First-principles data

DFT (r2SCAN) gives decohesion between adjacent (001) planes in PdSi (Pnma, No. 62) (structure type: MnP, cell edges: b < a < c, plane spacing at cut: 0.89 Å, termination: Si (both sides)) a rigid separation energy (at a rigid opening of 0.15 Å) of 0.114 J/m², a rigid separation energy (at a rigid opening of 0.3 Å) of 0.377 J/m², a rigid separation energy (at a rigid opening of 0.45 Å) of 0.715 J/m², a rigid separation energy (at a rigid opening of 0.55 Å) of 0.955 J/m², a rigid separation energy (at a rigid opening of 0.6 Å) of 1.075 J/m² and a rigid separation energy (at a rigid opening of 0.8 Å) of 1.541 J/m².